gas-phase reaction Ca(iPr-amd)2 → Ca(iPr-amd) + iPr-amd, iPr-amd: N,N'-diisopropylacetamidinato / PBE0-D3(BJ) (remark: not checked against measurements) / bond dissociation enthalpy at 298 K 413.5 kJ mol⁻¹ / entropy change of the reaction at 298 K and 1 bar 202 J/(mol K)